Simulation summary

We ran HSE06 on In₂Al₃As₅ (space group I4̄m2) (P = 3 GPa) and found that its relative volume change is -3.947 %.
We ran r2SCAN on Ca₂AgPt₃ (space group R3̄m) and found that its enthalpy of formation is -0.83 eV per atom.
When KAgRbIrH₆ (space group F4̄3m) is calculated with PET-OMat-S+D3(BJ) (machine-learned potential), the lowest zone-center optical phonon frequency (negative if imaginary) is -455.7 cm⁻¹.
When CaLaZn (space group I4mm) is calculated with r2SCAN, the room-temperature resistivity is 104.8 μΩ cm.
We ran HSE06 on In₂Ga₂Sb₃As (space group P3m1) and found that its calculated band gap is 0.00 eV.
When ZnGaNO (space group Pca2₁) is calculated with r2SCAN, the unit-cell edge length a is 5.561 Å, the length of lattice vector b is 6.410 Å, the length of lattice vector c is 5.206 Å, the mass per unit volume is 5.910 g/cm3 and the average nearest-neighbour interatomic distance is 1.933 Å.
When MgCdSeS (space group I4₁md) is calculated with LDA, the volume is 19.5 Å³ per atom.
When MgAs₄ (space group P2₁/c) is calculated with PBEsol, the arithmetic mean of the Voigt and Reuss shear moduli is 26.68 GPa, the E_Hill is 67.67 GPa, the maximum zone-centre vibrational frequency of the computational cell is 292.0 cm⁻¹, the Voigt-Reuss-Hill Poisson ratio ν_VRH is 0.268, the speed of sound (longitudinal, polycrystalline) is 4.240 km/s and the S-wave velocity of the polycrystalline material is 2.387 km/s.
When Hf₂N₂Se (space group Immm) is calculated with PET-OMat-S (machine-learned potential), the bulk modulus B is 122 GPa.
We ran rVV10 on CdSn₂Br₆ (space group C2/m) and found that its avg. distance from Br to its 3 NNs is 2.998 Å.
When CaAuAs (space group P6₃mc) is calculated with SevenNet-l3i5 (machine-learned potential), the bulk modulus B is 51 GPa.
When TiRh₅ (space group Cmmm) (uniaxial strain ∥ [001]: -2%) is calculated with PBEsol+DMFT, the largest persistent d-electron local moment in the paramagnet is 0.116 μB, the largest unscreened (instantaneous) d-shell local moment is 1.546 μB and the quasiparticle mass renormalization is 1.188.